Within r2SCAN ΔSCF on r2SCAN+rVV10 geometries, a C atom (in C9H24HfN3; bonded to 3 H and C; one of 3 alike) of the adsorbed product of the step Si-H* + Hf(NEtMe)4 → Si-Hf(NEtMe)3* + HNEtMe on Si0.5Ge0.5(100)-(2×1), with one H on each dimer atom (coverage 0.82 per nm²) (remark: its lab check passed, but had no case like this; one random arrangement of the alloy; the product may have lower forms) is found to have a C 1s binding energy (referenced to the vacuum level of the adsorbate-free surface, calibrated to one measured line) of 289.86 eV. Within r2SCAN+rVV10//rev-vdW-DF2, the bond scission of adsorbed CO$_2$ that gives CO* and O* on ruthenium (0001) (remark: not checked against measurements) is found to have a ΔE$_{rxn}$ (species adsorbed separately) of -1.45 eV. Within ωB97M-V/SMD//B3LYP-D4 with no outer waters, Y(H$_2$PO$_4$)(H$_2$O)$_7$²⁺ (aq) (square antiprismatic, singlet, ligand bound by 1 phosphoryl O, protonated at phosphoryl O ×2; ligand, in any protonation state: phosphate) is found to have a Wiberg bond order from Y to the ligand's phosphoryl O of 0.44, a minimum Y–water Wiberg bond order of 0.30 and a highest WBI among the Y–H2O bonds of 0.32. the gas-phase ion-pair formation e⁻ + Zr(MeCp)Me(OMe) → ZrMe(OMe)⁺ + MeCp⁻ + e⁻ was studied in r2SCAN-D4//ωB97X-D3(BJ) (remark: not checked against measurements), where its reaction threshold energy from thermochemistry at 0 K equals 8.74 eV. Within optB88-vdW//r2SCAN+rVV10, the reaction O-H* + SiMe2(C2H4CF3)(NMe2) → O-SiMe2(C2H4CF3)* + HNMe2 (SiMe2(C2H4CF3)(NMe2) = (dimethylamino)dimethyl(3,3,3-trifluoropropyl)silane) on amorphous Al$_2$O$_3$ surface with an OH density of 7.2 nm⁻² (1.11 nm² cell) (remark: r2SCAN+rVV10 missed its lab check on barriers; a higher saddle may lie on the way; one patch of a glass that a learned potential made; the saddle covers only part of the step; the slab has a lower form) is found to have a surface reaction barrier starting from the adsorbed state of 0.78 eV and an E$_{TS}$ relative to the separated reactants of -0.79 eV. Within scalar-relativistic ωB97M-V, an isolated pair of neutral Rb and Nb atoms (lowest electronic state found, spin-unrestricted) (remark: unlike r2SCAN's) is found to have a 2M_S at R = 0.3 Å of 0.00, a 2M_S at R = 2.2 Å of 4, a 2M_S at R = 2.4 Å of 4, a 2M_S at R = 2.6 Å of 4 and a 2M_S at R = 2.8 Å of 4. AlEt3 adsorbed on bare NiSi(010), in the setting Pnma, whose b is the shortest axis (coverage 0.89 per nm², intact) was studied in rev-vdW-DF2 (remark: may include a relaxation of the slab itself; the thin slab distorts; the surface is metastable, as it has a lower form; at best metastable, as a reacted form is lower in r2SCAN+rVV10), where its shortest Al-Ni bond length between adsorbate and surface equals 2.46 Å. a free pair of neutral neon and iron atoms (lowest electronic state found, spin-unrestricted) was studied in scalar-relativistic r2SCAN, where its 2M_S at R = 0.5 Å equals 2, its 2M_S at R = 0.6 Å equals 2, its 2M_S at R = 0.7 Å equals 2, its 2M_S at R = 0.8 Å equals 2, its 2M_S at R = 0.9 Å equals 2 and its 2M_S at R = 1 Å equals 2. gas-phase ligand exchange between MoOCl$_4$ and BH$_3$ to form MoH(O)Cl$_3$ and BH$_2$Cl was studied in collision theory for hard spheres 5 Å across (remark: not checked against measurements; no saddle was found, and the real rate may be far lower; one step's saddle wasn't found in DFT), where its upper limit to log₁₀ k at 100 °C (high-pressure limit, k in cm³ molecule⁻¹ s⁻¹) equals -9.2, its upper limit to log₁₀ k at 200 °C (high-pressure limit, k in cm³ molecule⁻¹ s⁻¹) equals -9.2, its upper limit to log₁₀ k at 300 °C (high-pressure limit, k in cm³ molecule⁻¹ s⁻¹) equals -9.1 and its upper limit to log₁₀ k at 400 °C (high-pressure limit, k in cm³ molecule⁻¹ s⁻¹) equals -9.1. Within PBE0-D3(BJ)//ωB97X-D3(BJ), the gas-phase dissociation SeH(OtBu) → Se(OtBu) + H (remark: not checked against measurements) is found to have a BDE(0 K) of 2.84 eV. Within r2SCAN+rVV10, the reaction Ru(EtCp)2 → C14H17Ru* + H* (by C-H scission, on the surface's metal atoms; Ru(EtCp)2 = bis(ethylcyclopentadienyl)ruthenium) at a full inhibitor layer of trimethoxy(propyl)silane (bound by Si(nPr)(OMe)3 → SiC5H13O2* + CH3O*; 1.7 per nm²), less one molecule per cell, on clean (100)-oriented TiN surface (1.78 nm² cell) (remark: not checked against measurements; its electronic state is in doubt; other bonds change too) is found to have a final-state energy with products adsorbed, relative to reactants at infinite separation of 0.09 eV. Within transition-state theory on HSE06//r2SCAN+rVV10 with r2SCAN+rVV10's prefactor, an isolated Pt atom on a single MoS$_2$ layer (remark: the same calculation in r2SCAN+rVV10 missed its lab check on barriers) is found to have a single-path hopping rate in the most favourable direction at 25 °C of 77 s⁻¹, a single-path hopping rate in the most favourable direction at 100 °C of 11000 s⁻¹, a single-path hopping rate in the most favourable direction at 250 °C of 3e+06 s⁻¹ and a single-path hopping rate in the most favourable direction at 400 °C of 6.9e+07 s⁻¹.